crystal & space group & method & HSE06 hole conductivity mass m*$_{cond}$ [m_0] \\
\hline
PbCl2-type BaBrCl & Pnma & a thermal average over PBEsol's bands (fitted to HSE06's, with spin-orbit coupling) & 3.494 \\